Calculated properties

r2SCAN on HSE06 geometries run on hexagonal La2O3 (space group P-3m1), Sc on La's site, charge +1, spin 1/2, about Cs symmetry finished: net spin on all the La atoms = -0.02 electrons, net spin on all the O atoms = 1.03 electrons, net spin on all the Sc atoms = -0.01 electrons